Formula; Symmetry; Case; Functional; Result
orthorhombic zinc metasilicate; Pnma; In substituting for Si, 25% In; DD-r2SCANH; "calculated widest band gap in the vicinity of the Fermi level 3.378 eV; calculated E_gap (HOMO-LUMO) 1.331 eV; M_tot per cell 1 μB; maximum spin magnetic moment on a single atom 0.522 μB"
monoclinic In₂Ga₆N₇Sb; Pm; neutral In self-interstitial, 32-atom cell; DFT-PBEsol; density of states within about 0.4 eV of the Fermi energy 0.097 states/eV per atom
(101̄0)-oriented hexagonal calcium palladium germanide Ca₂Pd₆Ge₃ surface; P6̄2m; 6.3 Å film; DFT-PBEsol; density of states within about 0.2 eV of the Fermi energy 0.490 states/eV per atom
(100)-oriented tetragonal MgB₂S₄ surface; I4/m; 13.5 Å film; HISS; electron affinity χ 3.47 eV